- TaRh₂Ga in I4/mmm, on the lattice of HfRh2Ga: vdW-DF-C09 calculated band-gap energy 0.00 eV
- VAg₂ in Cmcm: PBEsol (remark: not the ground state) calculated band-gap energy 0.00 eV
- NaScOsH₆ in F4̄3m, on the lattice of NaLaOsH6: r²SCAN calculated band-gap energy 2.39 eV
- HfZrSn₂Se₈ in P1̄: HSE06+D3(BJ) calculated band-gap energy 0.00 eV
- HfSn2S5Se in Cm, -1.5% uniaxial strain along [001]: r2SCANh calculated band-gap energy 1.41 eV
- RbIrF6 in R-3m: HSE06 calculated band-gap energy 1.86 eV
- GaAlN₂ in P3m1, at 9 GPa: LDA calculated band-gap energy 3.35 eV
- Co₂NiCu₃Sn₆ in R3̄, at 4 GPa: r2SCAN+SOC calculated band-gap energy 0.00 eV
- ZnSnF₆ in R3̄, -3% biaxial strain in the (0001) plane: TASK calculated band-gap energy 6.02 eV
- Ag3NO3Se in R3c: HSE06 calculated band-gap energy 2.03 eV
- Li₂AcGaSe₃S in Cm: r2SCAN+D3(BJ)-ATM+SOC calculated band-gap energy 2.41 eV
- Ag₄S₃ in I4₁/amd: r²SCAN calculated band-gap energy 0.00 eV